Simulation summary

ordered Ge$_{0.25}$Si$_{0.75}$ (space group P-4m2, No. 115), cobalt on the silicon site, ordered alloy, 4-fold Si-coordinated 1c site, mean host bond length 2.36 Å; r²SCAN with HSE06 band edges (remark: this method missed its lab check); max. stable charge state q 1 e; lower limit of the stable charge states -1 e
ZrTiAs (space group I4/mmm, No. 139), after r2SCAN structural relaxation; HSE; Fermi velocity averaged over the Fermi surface 5.33 ×10⁵ m/s
interstitial H near the interface of SiO2 on Si0.75Ge0.25(110) strained to Si, 0.6 Å into the Si0.75Ge0.25 from interface 2, bonded to 2 Si at charge +1, bonded to 1 Si at charge -1; HSE (remark: one site in one model; a metastable level; this method missed its lab check; includes rebonding); ε$_{vert}$(+1→0) − E$_{VBM}$(Si$_{0.75}$Ge$_{0.25}$) 0.93 eV; Franck-Condon relaxation energy in charge state 0 after the vertical transition from +1 0.33 eV; ε$_{vert}$(0→+1) − E$_{VBM}$(Si$_{0.75}$Ge$_{0.25}$) -0.23 eV; Franck-Condon relaxation energy in charge state +1 after the vertical transition from 0 0.83 eV; mass-weighted distortion ΔQ (+1/0) 4.3 amu^½ Å
polar o-phase (Pca21) HfO$_2$ (100) film with 6 layers of metal ions and vacuum on both sides, polar axis ∥ c, double-sided HF adsorption at 1 per 25 Å² per face; r²SCAN+rVV10 (remark: not checked against measurements); ECoN in cation layer 1 from the surface (mean of both sides) 6.2; ECoN in cation layer 2 from the surface (mean of both sides) 6.7; ECoN in cation layer 3 from the surface (mean of both sides) 6.8
zinc-blende gallium(III) phosphide, aluminum at an interstitial site, minimum-energy geometry along the jump path; GGA-PBEsol (remark: not checked against measurements); relaxation volume for q = +3, E$_F$ at the VBM 23.0 Å3; relaxation volume of the defect with charge +3, electron chemical potential at the CBM 12.9 Å3
unsupported (10-10) nanosheet of 4 cation layers taken from the wurtzite polymorph of ZnO (P6_3mc), pristine surface; r²SCAN+rVV10 (remark: not checked against measurements); surface formation energy (mean of both faces) 1.29 J/m²; ΔE vs. bulk WZ (P63mc) 337.8 meV per cation; absolute electrostatic potential energy difference between the vacuum regions on either side of the slab 0.01 eV
(Ca, Nb)-codoped w-GaN with Ca on 16.7% and Nb on 8.33% of cation sites, fully relaxed, single Ga$_{36}$Ca$_8$Nb$_4$N$_{48}$ SQS; r²SCAN (remark: not checked against measurements); static dielectric constant in the c-plane, strain-clamped 11.46; static dielectric constant along c at fixed strain 13.03
gas-phase reaction HfCp2Cl2 + cyclo[NHSiH2NHSiH2] → Hf(cyclo[NSiH2NHSiH2])CpCl2 + CpH, second reactant: a molecular model of a silazane ring of two Si; surface modeled: silicon nitride; PBE0-D3(BJ)//ωB97X-D3(BJ) (remark: not checked against measurements; a structure keeps a stray imaginary mode); enthalpic barrier at 298 K from infinitely separated reactants along the singlet reaction path 103.9 kJ mol⁻¹